First-principles data

compound  space group  system  theory  remark  result
V2PBr  Amm2  -  DFT (PBE)  -  total magnetic moment per atom 0.00 μ_B/atom
SnGeSi2O8  Immm, no. 71  at 9 GPa  DFT (PBEsol)  -  frequency of the lowest Γ-point optical mode (negative values denote imaginary frequencies) 128.1 cm^-1; ε_∞ (isotropic average) 3.886; direction-averaged n(0) 1.971
bismuth tellurium iodide  P21/c, no. 14  -  rev-vdW-DF2  -  cell volume per atom 41.0 Å³/atom
Cs2PdF4  I4/mmm, no. 139  -  DFT-LDA  -  cell volume per atom 18.4 Å³/atom
ZrTiSe4  I-4m2  -  DFT (PBEsol)  -  average DOS within approximately ±0.2 eV of the Fermi level 0.256 states/eV per atom
MnCo6Pt  P4/mmm, no. 123  +2% uniaxial strain along [110]  DFT (PBEsol)  doubtful  total magnetic moment per atom 0.67 μ_B/atom
MgCdZn8O10  P3m1, no. 156  +1% uniaxial strain along [1-100]  vdW-DF-C09  -  calculated direct gap E_g,dir 0.308 eV
CdMg2N2  P-3m1, no. 164  -  GW (G₀W₀@PBE)  -  calculated electronic band gap 0.76 eV
SrRh2  Fd-3m  -  r2SCAN meta-GGA  -  frequency of the lowest Γ-point optical mode (negative values denote imaginary frequencies) 76.96 cm^-1
SnSi2CGe2  Imm2, no. 44  -1.2% biaxial strain in the (010) plane  PET-OMAD-S (machine-learned potential)  -  cell volume per atom 18.6 Å³/atom
NbW2Mo3  C2/m, no. 12  -1.6% biaxial strain in the (001) plane  DFT-LDA  -  cell volume per atom 15.2 Å³/atom
Co3PtSi4  R3, no. 146  -  GFN1-xTB (tight binding)  -  elastic stiffness constant C44 57.71 GPa